* In2AlN3 (space group Cmc21), In vacancy: r2SCAN with HSE06 band edges (remark: further charges may be stable) number of unpaired electrons per defect of charge +3 0.00, number of unpaired electrons per defect of charge 0 3, number of unpaired electrons per defect of charge -1 2, number of unpaired electrons per defect of charge -2 1